## Cd₂Mn₅Fe₂S₁₀ (C2, monoclinic)
r2SCAN+rVV10 results
formation energy with respect to competing phases: 40 meV per atom

## Mn₆Ge₁₁O₂₈ (P-1, triclinic)
r2SCAN+U+rVV10 results
formation energy with respect to competing phases: 52 meV per atom